[PBE+D3(BJ)] Sn2SSe3 (P-3m1), +1.5% equibiaxial strain in (0001): volume = 25.1 Å³ per atom
[MACE-MPA-0 (machine-learned potential)] Ta-Co-Al compound Ta4CoAl7 (Imm2): volume = 15.6 Å³ per atom
[r²SCAN] BaCaF4 (P4/mmm), +1% biaxial strain in the (001) plane: volume = 16.7 Å³ per atom
[GGA-PBEsol] HfTa3C4 (hafnium tantalum carbide) (C2/m), -1% equibiaxial strain in (100): volume = 11.1 Å³ per atom